{"compound": "Co2HfSi2", "space_group": "I4/mmm", "system": "+2% biaxial strain in the (110) plane, other dimensions held", "method": "PET-OMat-S (machine-learned potential)", "remark": "without LO-TO splitting", "maximum zone-center phonon frequency (no LO-TO splitting) [cm^-1]": 471}
{"compound": "trigonal Re3Se4Te2", "space_group": "P-3m1", "method": "r²SCAN+rVV10", "remark": "without LO-TO splitting", "maximum zone-center phonon frequency (no LO-TO splitting) [cm^-1]": 217}
{"compound": "Cs2K2Cd4AsP3", "space_group": "Cm", "system": "at 2 GPa", "method": "r²SCAN", "remark": "without LO-TO splitting", "maximum zone-center phonon frequency (no LO-TO splitting) [cm^-1]": 312}
{"compound": "tetragonal NbVRu", "space_group": "I4mm", "method": "HSE", "remark": "without LO-TO splitting", "maximum zone-center phonon frequency (no LO-TO splitting) [cm^-1]": 339}